First-principles data

Calculations on Ta₂Mo₄BC₃ (space group Amm2) with PET-MAD-S 1.6 (machine-learned potential) (remark: doubtful: the cell and its end members may not have kept one structure) yield an energy of mixing from TaMo2B2 and TaMo2C2 in the P4/mbm structure of 30.75 meV/atom.